First-principles data

| crystal | space group | theory | remark | excess enthalpy over a mechanical mixture of P6̄ Sc₃Pd₂Ga₄ and P6̄ Sc₃Pd₂Al₄ [meV atom⁻¹] |
|---|---|---|---|---|
| AlGa₃Pd₂Sc₃ | P6̄ | r2SCAN | doubtful: the cell and its end members may not have kept one structure | 33.42 |
| Al₃GaPd₂Sc₃ | P6̄ | HSE06 | doubtful: the cell and its end members may not have kept one structure | -34.91 |